Computed values

r²SCAN run on Fe5Zn4 (I4/mmm) (remark: elastically unstable) finished: elastic stiffness C66 = -12.4 GPa
r²SCAN run on Fe6Al5Ge (P2/m) finished: elastic stiffness C46 = 2.7 GPa
r²SCAN run on Al9Pd3Y2 (C2/c, #15) finished: elastic stiffness C46 = 2.0 GPa
r²SCAN run on Sn3In2ZnAu4 (P3m1, #156) finished: elastic stiffness C44 = 22.5 GPa, elastic stiffness C14 = -3.0 GPa
r²SCAN run on AuV4C2As (P-6m2, #187) finished: elastic stiffness C13 = 143 GPa
r²SCAN run on Sr7Os4O19 (C2/m) finished: elastic stiffness C46 = 4.1 GPa
r²SCAN run on Hf2Co3Ru (R-3m) finished: elastic stiffness C14 = 27.0 GPa
r²SCAN run on MnLa2Ge4 (Amm2, #38) finished: elastic stiffness C12 = 28.1 GPa
r²SCAN+rVV10 run on La3IrAs (Cmcm) finished: elastic stiffness C66 = 19.8 GPa
r²SCAN run on TaPtMgO6 (P42nm, #102) finished: elastic stiffness C44 = 55.7 GPa
r²SCAN run on SnFeLa3 (P4mm, #99) finished: elastic stiffness C12 = 34.1 GPa, elastic stiffness C44 = 21.4 GPa
r²SCAN run on GaCoZr4 (P4/mcc, #124) (remark: elastically unstable) finished: elastic stiffness C44 = 38.9 GPa, elastic stiffness C66 = -8.9 GPa
r²SCAN+U run on RuCoCa2O6 (P-1, #2) finished: elastic stiffness C45 = 5.1 GPa, elastic stiffness C46 = 6.9 GPa, elastic stiffness C56 = -6.7 GPa
r²SCAN run on AuPd2La (Pmma, #51) finished: elastic stiffness C55 = 14.9 GPa
r²SCAN run on Zn4CuSr2Ge3 (P-4m2, #115) finished: elastic stiffness C12 = 22.6 GPa, elastic stiffness C44 = 21.4 GPa
r²SCAN run on Hf7P4 (C2/m, #12) finished: elastic stiffness C15 = -2.6 GPa, elastic stiffness C35 = -2.7 GPa
r²SCAN run on NiSrN (P4/mmm, #123) finished: elastic stiffness C11 = 139 GPa, elastic stiffness C12 = 55.3 GPa, elastic stiffness C13 = 24.0 GPa, elastic stiffness C33 = 431 GPa, elastic stiffness C44 = 23.1 GPa, elastic stiffness C66 = 61.4 GPa
r²SCAN run on Fe5Si (C2/m, #12) finished: elastic stiffness C44 = 65.7 GPa, elastic stiffness C25 = -3.3 GPa
r²SCAN run on Ba2SrIn3 (Cmmm) finished: elastic stiffness C33 = 41.4 GPa
r²SCAN run on Zn4Mg4Ba (P42/nmc, #137) finished: elastic stiffness C44 = 3.3 GPa
r²SCAN run on In5S8 (F-43m) finished: elastic stiffness C44 = 15.6 GPa
r²SCAN run on SnRuCa2N (P4/mmm, #123) finished: elastic stiffness C66 = 10.7 GPa
r²SCAN+rVV10 run on ScLaAs (P4/nmm, #129) finished: elastic stiffness C66 = 46.9 GPa
r²SCAN+rVV10 run on O2RhF6 (P-1, #2) finished: elastic stiffness C23 = 9.5 GPa